First-principles data

crystal  space group  system  functional  remark  result
Mg2PAs3  Cmc21  -  r2SCAN  -  mean atomic volume 24.4 Å^3/atom
AlRh2Nb  Fm-3m  -  vdW-DF3-opt1  -  ΔH_f -0.63 eV atom⁻¹
Al5Zn3  R-3m  -  MACE-MPA-0 (machine-learned potential)  -  min. optical phonon freq. at Γ (imag. as negative) 66.21 cm⁻¹
Mn4S3Se  Cm  -  HSE06  not the ground state  mean atomic volume 23.8 Å^3/atom
BeZnSe2  Pna21  at 6 GPa  PBEsol  -  ε_s 8.5
RhAg4  I4/m  -  r2SCAN  -  mean atomic volume 16.5 Å^3/atom
SnCuPtMg  F-43m  -  HSE06  without LO-TO splitting  top zone-centre optical mode 248 cm⁻¹
Li2RbAs  R3m  -  PBEsol  -  C44 0.52 GPa; Voigt-Reuss-Hill Poisson ratio ν_VRH 0.316
RhFeBaP2  I-4m2  ε = +1% along [001], all other strain components zero  EV93  -  DOS near E_F (about ±0.2 eV) 0.371 states/eV per atom
MgSeO4  I-4  +0.75% (001) biaxial strain  MS0  -  mean atomic volume 18.6 Å^3/atom
Al2Se2Te  I41md  external pressure of 4 GPa  PBEsol  -  mean atomic volume 24.6 Å^3/atom
NiPtZr2Ge2  R3m  -  r2SCAN  -  ΔH_f -0.97 eV atom⁻¹